r2SCAN with a full core hole gives an O atom (neighbours Zn at 1.92 Å (which has 4 O), Zn at 1.97 Å (4 O), Ga at 1.99 Å (5 O), Zn at 2.08 Å (4 O)) in a-GaZnO (Ga:Zn = 1:5) (melt-quench model no. 1, without defects, 1 eV smearing, energy calibration from the experimental ZnO peak position) (remark: such values missed their lab check; a learned potential made the glass) an O K-edge XANES onset energy at σ = 0.25 Mb of 532.35 eV, a spectral centroid E_c of the oxygen K-edge absorption in the range 528 to 548 eV of 538.82 eV, a X-ray absorption peak energy E_p (O K edge, 1st of 4 peaks) of 534.1 eV, an absorption peak position E_peak at the O K edge (peak 2 of 4) of 535.8 eV, an O K-edge absorption peak energy (3rd of 4 peaks) of 540.5 eV and an O K-edge XAS peak position (4th of 4 peaks) of 546.7 eV.
r2SCAN with a full core hole gives an O atom (neighbours Ga at 1.86 Å (which has 4 O), Zn at 1.89 Å (4 O), In at 2.15 Å (6 O)) in amorphous multicomponent oxide with In, Ga and Zn cations in a mole ratio of 2:1:3 (melt-quench model no. 6, without defects, 1 eV smearing, energy calibration from the experimental ZnO peak position) (remark: such values missed their lab check; a learned potential made the glass) an O K-edge XANES onset energy at σ = 0.25 Mb of 532.34 eV, a spectral centroid E_c of the oxygen K-edge absorption in the range 528 to 548 eV of 538.14 eV and an energy position E_max of the only O K-edge XAS maximum of 534.7 eV.
LAK with a full core hole on r2SCAN geometries gives an O atom (neighbours In at 2.03 Å (which has 4 O), In at 2.13 Å (6 O), In at 2.15 Å (5 O)) in amorphous In2O3 (defect-free, quenched sample 7, 1 eV broadening, energy scale calibrated to ZnO's measured peak) (remark: such values missed their lab check; a learned potential made the glass) an O K-edge XANES onset energy at σ = 0.25 Mb of 530.71 eV, a spectral centroid E_c of the oxygen K-edge absorption in the range 528 to 548 eV of 538.25 eV, a X-ray absorption peak energy E_p (O K edge, 1st of 3 peaks) of 533.0 eV, an absorption peak position E_peak at the O K edge (peak 2 of 3) of 539.3 eV and an O K-edge absorption peak energy (3rd of 3 peaks) of 545.8 eV.
r2SCAN with a full core hole predicts that an O atom (neighbours Zn at 1.85 Å (which has 3 O), Zn at 1.93 Å (4 O), In at 2.04 Å (4 O); 2.91 Å from the defect) at an O vacancy (charge 0; the missing O was bonded to 1 In and 1 Ga; nearest metals In at 1.6 Å, Ga at 1.6 Å, In at 3.2 Å, Zn at 3.6 Å and Ga at 3.8 Å) in amorphous InGaZnO4 of low density (4.75 g/cm³) (1 eV broadening, energy scale calibrated to ZnO's measured peak) (remark: such values missed their lab check; a learned potential made the glass) has an O K-edge XANES onset energy at σ = 0.25 Mb of 531.97 eV, a spectral centroid E_c of the oxygen K-edge absorption in the range 528 to 548 eV of 538.35 eV, a X-ray absorption peak energy E_p (O K edge, 1st of 3 peaks) of 534.2 eV, an absorption peak position E_peak at the O K edge (peak 2 of 3) of 537.5 eV and an O K-edge absorption peak energy (3rd of 3 peaks) of 543.5 eV.
LAK with a full core hole on r2SCAN geometries predicts that an O atom (neighbours Zn at 1.88 Å (which has 4 O), Zn at 1.98 Å (4 O), Zn at 2.01 Å (4 O), In at 2.27 Å (5 O)) in amorphous multicomponent oxide with In, Ga and Zn cations in a mole ratio of 1:1:2 (melt-quench model no. 7, without defects, 1 eV smearing, energy calibration from the experimental ZnO peak position) (remark: such values missed their lab check; a learned potential made the glass) has an O K-edge XANES onset energy at σ = 0.25 Mb of 531.50 eV, a spectral centroid E_c of the oxygen K-edge absorption in the range 528 to 548 eV of 538.74 eV, a X-ray absorption peak energy E_p (O K edge, 1st of 5 peaks) of 533.1 eV, an absorption peak position E_peak at the O K edge (peak 2 of 5) of 535.5 eV, an O K-edge absorption peak energy (3rd of 5 peaks) of 540.1 eV and an O K-edge XAS peak position (4th of 5 peaks) of 542.8 eV.
r2SCAN with a full core hole gives an O atom (neighbours Zn at 1.94 Å (which has 4 O), Zn at 2.03 Å (3 O), In at 2.11 Å (5 O), Zn at 2.22 Å (5 O); 3.25 Å from the defect) at an O vacancy (charge 0; the missing O was bonded to 3 In and 2 Zn; nearest metals Zn at 1.6 Å, In at 1.9 Å, In at 2.4 Å, Zn at 2.4 Å and In at 2.7 Å) in a-InZnO (In:Zn = 1:2) (broadening width 1 eV, energies corrected to reproduce the experimental peak in ZnO) (remark: such values missed their lab check; a learned potential made the glass; includes a lasting rearrangement of the glass) an O K-edge XANES onset energy at σ = 0.25 Mb of 531.32 eV, a spectral centroid E_c of the oxygen K-edge absorption in the range 528 to 548 eV of 538.55 eV, a X-ray absorption peak energy E_p (O K edge, 1st of 2 peaks) of 534.6 eV and an absorption peak position E_peak at the O K edge (peak 2 of 2) of 538.9 eV.
r2SCAN with half a core hole predicts that an O atom (neighbours Ga at 1.82 Å (which has 4 O), Ga at 1.85 Å (4 O), Zn at 2.02 Å (5 O)) in amorphous multicomponent oxide with In, Ga and Zn cations in a mole ratio of 1:4:1 (melt-quench model no. 6, without defects, 1 eV smearing, energy calibration from the experimental ZnO peak position) (remark: such values missed their lab check; a learned potential made the glass) has an O K-edge XANES onset energy at σ = 0.25 Mb of 532.59 eV, a spectral centroid E_c of the oxygen K-edge absorption in the range 528 to 548 eV of 539.47 eV, a X-ray absorption peak energy E_p (O K edge, 1st of 2 peaks) of 535.5 eV and an absorption peak position E_peak at the O K edge (peak 2 of 2) of 538.3 eV.
r2SCAN with a full core hole gives an O atom (neighbours Zn at 1.93 Å (which has 4 O), Zn at 1.97 Å (4 O), Zn at 1.98 Å (4 O), In at 2.40 Å (5 O); 3.06 Å from the defect) at an O vacancy (charge 0; the missing O was bonded to 3 In and 1 Zn; nearest metals Zn at 1.7 Å, In at 2.0 Å, In at 2.2 Å, In at 2.8 Å and Zn at 3.0 Å) in amorphous In-Ga-Zn oxide (In:Ga:Zn = 5:1:3) (1 eV broadening, energy scale calibrated to ZnO's measured peak) (remark: such values missed their lab check; a learned potential made the glass; it may ionize in a larger cell) an O K-edge XANES onset energy at σ = 0.25 Mb of 531.55 eV, a spectral centroid E_c of the oxygen K-edge absorption in the range 528 to 548 eV of 538.47 eV, a X-ray absorption peak energy E_p (O K edge, 1st of 4 peaks) of 533.0 eV, an absorption peak position E_peak at the O K edge (peak 2 of 4) of 536.8 eV, an O K-edge absorption peak energy (3rd of 4 peaks) of 539.3 eV and an O K-edge XAS peak position (4th of 4 peaks) of 545.8 eV.
r2SCAN with a full core hole predicts that an O atom (of a hydroxyl; neighbours Zn at 1.94 Å (which has 4 O), Zn at 2.03 Å (4 O), Zn at 2.26 Å (4 O); H at 0.983 Å; 0.98 Å from the defect) at interstitial H (charge +1; as a hydroxyl; nearest metals Zn at 2.2 Å, Zn at 2.4 Å, Zn at 2.4 Å, Zn at 2.7 Å and In at 2.7 Å) in a-InZnO (In:Zn = 1:5) (broadening width 1 eV, energies corrected to reproduce the experimental peak in ZnO) (remark: such values missed their lab check; a learned potential made the glass; includes a lasting rearrangement of the glass) has an O K-edge XANES onset energy at σ = 0.25 Mb of 533.24 eV, a spectral centroid E_c of the oxygen K-edge absorption in the range 528 to 548 eV of 539.48 eV, a X-ray absorption peak energy E_p (O K edge, 1st of 3 peaks) of 537.3 eV, an absorption peak position E_peak at the O K edge (peak 2 of 3) of 538.6 eV and an O K-edge absorption peak energy (3rd of 3 peaks) of 542.0 eV.
LAK with a full core hole on r2SCAN geometries gives the O atom (of those within 4 Å) whose 1s level changes most at an O vacancy (charge +2) in amorphous In-Ga-Zn oxide (In:Ga:Zn = 2:1:1) (remark: such values missed their lab check; a learned potential made the glass; some sites aren't minima in HSE06; some sites include a lasting rearrangement of the glass) a ⟨E_onset⟩ of O K-edge XAS over the 3 sites bound to 2 In and 2 Zn (σ = 0.25 Mb, 1 eV smearing, energy scale set by the measured ZnO peak) of 531.00 eV, a ⟨E_onset⟩ of O K-edge XAS over the 3 sites bound to 3 In and 1 Ga (σ = 0.25 Mb, 1 eV smearing, energy scale set by the measured ZnO peak) of 531.31 eV, an O K-edge onset for O bonded to 1 In + 1 Ga + 1 Zn (σ = 0.25 Mb, 1 eV broadening, calibrated to expt. ZnO peak, avg. of 6 sites) of 531.62 eV, an O K-edge NEXAFS centroid position (528 to 548 eV, broadened by 1 eV, energy axis calibrated on the experimental ZnO peak, mean of 34 absorbing sites) of 538.45 eV, a centroid energy E_c of the O K-edge X-ray absorption spectrum (integration window 528–548 eV, 1 eV broadening, measured ZnO peak as energy calibrant, smallest value for 34 sites) of 537.90 eV and a spectral centre of mass of the O K-edge absorption (528 to 548 eV, 1 eV smearing, calibrated using the measured peak of ZnO, maximum among 34 sites) of 538.95 eV.
LAK with a full core hole on r2SCAN geometries predicts that an O atom (neighbours In at 2.12 Å (which has 5 O), In at 2.21 Å (5 O), In at 2.21 Å (6 O), In at 2.23 Å (6 O); 2.67 Å from the defect) at an O vacancy (charge 0; the missing O was bonded to 4 In; nearest metals In at 1.8 Å, In at 2.0 Å, In at 2.4 Å, In at 2.6 Å and In at 3.3 Å) in amorphous In-Ga oxide (In:Ga = 3:1) (1 eV broadening, energy scale calibrated to ZnO's measured peak) (remark: such values missed their lab check; a learned potential made the glass; it may ionize in a larger cell) has an O K-edge XANES onset energy at σ = 0.25 Mb of 531.49 eV, a spectral centroid E_c of the oxygen K-edge absorption in the range 528 to 548 eV of 538.35 eV, a X-ray absorption peak energy E_p (O K edge, 1st of 2 peaks) of 533.5 eV and an absorption peak position E_peak at the O K edge (peak 2 of 2) of 538.2 eV.
LAK with a full core hole on r2SCAN geometries predicts that an O atom (of a hydroxyl; neighbours Ga at 1.90 Å (which has 4 O), Zn at 2.04 Å (4 O), Zn at 2.26 Å (5 O); H at 1.011 Å; 1.01 Å from the defect) at interstitial H (charge +1; as a hydroxyl; nearest metals Zn at 2.3 Å, Zn at 2.5 Å, Ga at 2.6 Å, Zn at 2.8 Å and Zn at 2.9 Å) in a-GaZnO (Ga:Zn = 1:2) (broadening width 1 eV, energies corrected to reproduce the experimental peak in ZnO) (remark: such values missed their lab check; a learned potential made the glass) has an O K-edge XANES onset energy at σ = 0.25 Mb of 533.39 eV, a spectral centroid E_c of the oxygen K-edge absorption in the range 528 to 548 eV of 539.77 eV, a X-ray absorption peak energy E_p (O K edge, 1st of 2 peaks) of 536.6 eV and an absorption peak position E_peak at the O K edge (peak 2 of 2) of 539.6 eV.